First-principles data

A germanium dopant on a zirconium site (GeZr) in monoclinic O2Zr (space group #14) (with the pure elements as reservoirs) was studied in HSE06 (remark: a hybrid suits this metal reservoir poorly; not checked against measurements), where its formation energy with the Fermi level at midgap equals 7.03 eV, its favored charge state for the Fermi level at the gap center equals 0.00 e, its formation energy E_f of the defect with charge +2 for a Fermi level at the top of the valence band equals 4.98 eV, its formation energy E_f of the defect with charge 0 for a Fermi level at the top of the valence band equals 7.03 eV and its formation energy E_f of the defect with charge -2 for a Fermi level at the top of the valence band equals 14.57 eV.

Within r2SCAN on r2SCAN+rVV10 geometries, the reaction Al-O + NH3 → Al-NH2 + H-O of one molecule with one Al-O bond in a-HfAl2O5 (at one 1.85 Å bond picked as typical, with the attacked Al bonded to 5 O, and the leaving O to 3 Al at angles of 100° and 131° to the bond) (remark: the same calculation in r2SCAN+rVV10 missed its lab check on reaction energies; a learned potential made the glass; other bonds change too; the search is unsure in glasses with a metal) is found to have a Δ_rE relative to the infinitely separated molecule and glass, negative if exoergic of 1.98 eV.

P_Se point defect in suspended monolayer 1T-ZrSe2 was studied in HSE06 (remark: depends on the cell's size; such values missed their lab check), where its (2+/1+) charge transition level above the VBM equals -0.24 eV, its (2+/1+) charge transition level below the CBM equals 1.44 eV and its absolute (+2/+1) transition level (vacuum level = 0) equals -6.41 eV.

Within r2SCAN+rVV10//rev-vdW-DF2, CH3N(CH)CH2CN(CH2)CH3(a) → CH3N(CH)CH2CN(CH)CH3(a) + H(a) on the Co(0001) facet (remark: not checked against measurements; its magnetic state may differ from rev-vdW-DF2's) is found to have a Δ_rE for separately adsorbed species of -0.01 eV.

Within ωB97M-V//r2SCAN+rVV10, the reaction Si-H* + Si2H6 → Si-SiH2(SiH3)* + H2 on Si(110) at 1 ML H coverage (one H on every top-layer Si) (1.25 nm² cell) (remark: r2SCAN+rVV10 missed its lab check on barriers) is found to have an E_a from the adsorbed state of 2.90 eV and a TS energy relative to separated reactants of 2.60 eV.

Within r2SCAN on HSE06 geometries, Mg on Hf's site next to a vacancy of O in monoclinic HfO2 (space group P21/c) (charge -1, spin 1/2, on the O site with 3 Hf at a mean 2.08 Å, about C1 symmetry, nucleus: Mg with 6 O at 2.03 to 2.33 Å, part of the defect, 4.15 Å from the atom with the most spin) is found to have a ²⁵Mg NQCC of 7.83 MHz and a ∫(ρ↑ − ρ↓) dV over the atom's Voronoi cell of 0.064 electrons.

Bi on Zr's site in HfZrO4 (space group P-1) (an ordered alloy) was studied in DD-RSH-CAM, where its nearest-neighbour distance d_NN of Bi (neighbour: O), charge +1 equals 2.05 angstrom, its off-center distance of the Bi dopant, charge state +1 equals 0.04 angstrom, its nearest-neighbour distance d_NN of Bi (neighbour: O), charge -1 equals 2.16 angstrom and its off-center distance of the Bi dopant, charge state -1 equals 0.08 angstrom.

a vacancy of B in free-standing monolayer h-BN was studied in HSE06 (remark: the conduction band edge is a weakly bound state; such values missed their lab check), where its (0/1−) charge transition level below the CBM equals 3.42 eV and its (1−/2−) charge transition level below the CBM equals -0.42 eV.

The reaction H2O(g) → O(surface) + H2(g) on MoS2 nanosheet one layer thick, carrying 11.5 O adatoms per square nanometre (1.40 nm² cell) was studied in RPBE//r2SCAN+rVV10 (remark: not checked against measurements; a rebuilt layer, which a real surface needn't reach), where its mean energy change of the reaction on going from zero to this coverage equals 1.44 eV.

Within binary-encounter-Bethe (BEB) theory on Hartree-Fock orbitals with an ωB97M-V threshold, gaseous AlHMeCl (name: chlorohydrido(methyl)aluminium) (remark: not checked against measurements) is found to have a ⟨σ_ion v⟩ for Maxwellian electrons at kT_e = 2 eV of 1.8e-16 m³/s, a ⟨σ_ion v⟩ for Maxwellian electrons at kT_e = 3 eV of 1.7e-15 m³/s, a ⟨σ_ion v⟩ for Maxwellian electrons at kT_e = 5 eV of 1.2e-14 m³/s and a ⟨σ_ion v⟩ for Maxwellian electrons at kT_e = 10 eV of 6.7e-14 m³/s.

Within optB88-vdW//rev-vdW-DF2, the reaction O3* → O2* + O* on Ru(0001) precovered with 1.3 (Cp) per nm² (1.59 nm² cell) (remark: the same calculation in rev-vdW-DF2 missed its lab check on clean surfaces' barriers; no saddle, as the path falls straight to the products; a reactant or product has no intact minimum; further bonds break past the saddle) is found to have a barrier along the proposed path, relative to the gas-phase reactant of -3.64 eV.

A Ga atom (bonded to 4 O; 2.71 Å from the defect) at interstitial H (charge -1; as H on metal; nearest metals Ga at 1.6 Å, Zn at 2.0 Å, Ga at 2.7 Å, Ga at 2.8 Å and Zn at 3.0 Å) in a-InGaZnO4 (cooling rate 3 K/ps) was studied in LAK on r2SCAN geometries (remark: such values missed their lab check; a learned potential made the glass; usually not the lowest form at this charge), where its gallium-71 quadrupolar coupling C_Q equals 19.2 MHz.

Within r2SCAN, the Σ77 (645)[11-2] symmetric tilt grain boundary in fcc Al (remark: not checked against measurements) is found to have a work of separation of 1.46 J m⁻².

Within PBEsol, the Σ59 (7-13)[11-2] symmetric tilt grain boundary in CsCl-type RhAl (remark: not checked against measurements) is found to have a GBE (grain boundary energy) of 1.668 J m⁻².

Within r2SCAN, P at the Σ5 (001) twist grain boundary in fcc Cu (substituting for Cu, 1.56 solute atoms per nm²) (remark: the solute changed the boundary's structure) is found to have a minimum P-Cu distance of 2.28 angstrom, a Bader partial charge on the P solute of -0.58 e and an additional expansion perpendicular to the boundary plane vs. the clean boundary of 0.02 angstrom.

Within PBEsol ΔSCF on r2SCAN+rVV10 geometries, a Si atom (in SiH; bonded to H, and to 3 Ir of the surface) of reacted SiH2I2 (split into SiH (on Ir), H (on Ir) and 2 × I (on Ir)) on pristine iridium (111) substrate (coverage 0.98 per nm²) (remark: not checked against measurements; other products may be lower) is found to have a Si 2p3/2 core-level shift relative to Si bonded to 2 H and 2 I in gas-phase SiH2I2 after adding the work function of the adsorbate-free surface of -2.63 eV.

the dissociation of adsorbed CH3CH2CH3 into adsorbed CH3CH2CH2 and H on the N/Ti-terminated TiN(100) surface was studied in optB88-vdW//rev-vdW-DF2 (remark: the same calculation in rev-vdW-DF2 missed its lab check), where its activation energy from the adsorbed reactant equals 1.56 eV and its E_TS − E(gas-phase reactant) equals 1.11 eV.

Within r2SCAN, a-InGaZnO (In:Ga:Zn = 10:1:1) with one O atom replaced by F (at an O site originally bonded to In at 2.07 Å, In at 2.10 Å, In at 2.16 Å, Fermi level at the conduction band minimum, against ½F2 and ½O2) (remark: a learned potential made the glass; not checked against measurements; one site in one model) is found to have a defect formation energy, q = +1 of -1.75 eV.

Within ωB97M-V without VV10//ωB97X-D3(BJ), gaseous LaHCl2 (name: dichlorohydridolanthanum) (remark: not checked against measurements) is found to have a static electronic polarizability (α_xx + α_yy + α_zz)/3 of 11.6 Å3.

Within transition-state theory with Eckart tunneling on PBE0-D3(BJ)//ωB97X-D3(BJ), the gas-phase insertion SiH2(CH3)2 + SiH2 → CH3SiH(CH3)SiH3 (remark: the same calculation in ωB97M-V missed its lab check on rates; in ωB97M-V at 300 °C it's limited by collisions, so only an upper bound; a lower saddle may exist; overstated, as the saddle lies below the reactants; may be far slower at low pressure) is found to have a log₁₀ of the second-order rate constant (cm³ molecule⁻¹ s⁻¹) in the infinite-pressure limit at 100 °C of -9.3, a log₁₀ of the second-order rate constant (cm³ molecule⁻¹ s⁻¹) in the infinite-pressure limit at 200 °C of -9.3, a log₁₀ of the second-order rate constant (cm³ molecule⁻¹ s⁻¹) in the infinite-pressure limit at 300 °C of -9.2 and a log₁₀ of the second-order rate constant (cm³ molecule⁻¹ s⁻¹) in the infinite-pressure limit at 400 °C of -9.2.

Within r2SCAN+rVV10, zincblende AlN with 12.5% Hf and 4.17% charge-compensating vacancies on the cation sublattice (stress-free, one quasi-random Al40Hf6N48 cell) (remark: not checked against measurements) is found to have a relative energy (wurtzite phase = 0) of 89.2 meV per formula unit.

the cleavage of the Si–H bond in the Si(SiH3)F2–H cluster model of silicon by F⁻ in aqueous solution (3 further explicit waters, etchant at 1 mol/L, associative path) was studied in r2SCAN-D4/SMD//B3LYP-D4 (remark: this method missed its lab check; the change with temperature is unreliable), where its log10(k_Eyring/s⁻¹) per bond at 80 °C with 1 mol/L etchant equals -0.2.

Within r2SCAN+rVV10 with PBEsol's Born charges and ε∞, TiO2 in its rutile form ((101) film at +2% biaxial strain, space group P1, the ideal rutile cell's axes, single domain at 0 K and fixed strain) (remark: this method missed its lab check; its symmetry isn't settled; undoped rutile TiO2 comes out much too soft) is found to have a smallest principal static dielectric constant ε_s,min of 146, an intermediate principal static relative permittivity of 185 and a static dielectric constant ε_s (largest principal component) of 445.

Within PBEsol on HSE06 geometries, titanium at an interstitial site (Ti_i) in 4H-CSi (4H polytype, charge +2, spin 1, about C3v symmetry, nucleus: C with 4 Si at 1.87 to 2.05 Å and 1 Ti at 2.09 Å, 2.09 Å from the atom with the most spin, mean of 3 alike) is found to have a ¹³C isotropic hyperfine parameter a_iso of -2.47 MHz, an anisotropic ¹³C HFC A_aniso (A∥ = A_iso + 2A_aniso) of -1.48 MHz and a ∫(ρ↑ − ρ↓) dV over the atom's Voronoi cell of 0.099 electrons.

Within HSE06, SrCa2In2Ge (space group Cmcm) (r2SCAN structure, axes a < b < c) is found to have an average Fermi velocity of 6.26 ×10⁵ m/s.

Within B2GP-PLYP-D3(BJ)//ωB97X-D3(BJ), the gas-phase dissociative electron attachment e⁻ + InH2(tBu) → InH2⁻ + tBu (remark: not checked against measurements) is found to have a thermodynamic threshold energy at 0 K of 0.92 eV.

Co_Al at the (112) APB in AlRu (space group #221) (with a shift of 1/2[11-1], after sliding sideways from the ideal structure) was studied in RPBE on r2SCAN geometries (remark: not checked against measurements), where its segregation energy at the site closest to the fault plane (negative = bound) equals -0.678 eV.

Within r2SCAN-D4//ωB97X-D3(BJ), the gas-phase dissociation SiCl2(NHMe2) → SiCl(NHMe2) + Cl (remark: not checked against measurements) is found to have a bond dissociation energy at 0 K of 4.39 eV.

CN adsorbed on Hf/N-terminated HfN(100) (1.03 nm² cell) was studied in RPBE//rev-vdW-DF2 (remark: not checked against measurements), where its mean formation energy per adsorbate at 1.0 per nm², referenced to CH4(g), NH3(g) and H2(g) equals 1.75 eV, its mean formation energy per adsorbate at 2.9 per nm², referenced to CH4(g), NH3(g) and H2(g) equals 1.88 eV, its mean formation energy per adsorbate at 3.9 per nm², referenced to CH4(g), NH3(g) and H2(g) equals 1.94 eV, its mean formation energy per adsorbate at 4.9 per nm², referenced to CH4(g), NH3(g) and H2(g) equals 2.01 eV, its mean formation energy per adsorbate at 5.8 per nm², referenced to CH4(g), NH3(g) and H2(g) equals 2.11 eV and its mean formation energy per adsorbate at 6.8 per nm², referenced to CH4(g), NH3(g) and H2(g) equals 2.24 eV.

One impact of a neutral 4 eV Xe atom on pristine platinum (111) surface (incident at 45° from the normal, on a line that passes 1.61 Å from Pt at the top and 1.20 Å from Pt at the top, slab at 0 K, depths below the host's highest atom, negative above it) was studied in r2SCAN molecular dynamics (remark: one trajectory, not a mean), where its projectile depth after 1.3 fs equals -4.28 angstrom, its projectile depth after 27.2 fs equals -3.83 angstrom, its projectile depth after 53.6 fs equals -3.36 angstrom, its projectile depth after 80.1 fs equals -2.90 angstrom, its projectile depth after 107.2 fs equals -2.45 angstrom and its projectile depth after 130.8 fs equals -2.17 angstrom.

Within ωB97M-V/C-PCM//B3LYP-D4, the aqueous cleavage of the Si-Si bond of SiH2-SiH2 in the ring SiH2(SiH2)4 (a cluster model of amorphous silicon) by F⁻ (3 further explicit waters, etchant at 1 mol/L, associative path) (remark: this method missed its lab check) is found to have a Gibbs energy of activation at 25 °C taken as the largest increase from the reactants or any preceding minimum of 76.7 kJ mol⁻¹ and a log10(k_Eyring/s⁻¹) per bond at 25 °C with 1 mol/L etchant of -0.6.

SiH2F surface species on a Mo3Si(110) slab with silicon termination was studied in rev-vdW-DF2 (remark: this method missed its lab check), where its formation energy E_f with respect to gaseous HF, SiH4 and H2 equals -2.24 eV.